* MgNaO2Rb [C2/c, monoclinic], at a pressure of 15 GPa: HSE12 calculated energy gap 5.87 eV
* Al3Cl4O4V [Fmm2, orthorhombic], at the lattice parameters of Sc3VO4Cl4: HSE06+D3(BJ) calculated energy gap 3.28 eV
* CsSbCl6 [R-3]: HSE calculated energy gap 3.44 eV
* CuScSeTe [R-3m, rhombohedral]: GW (G0W0 from r²SCAN) calculated energy gap 1.51 eV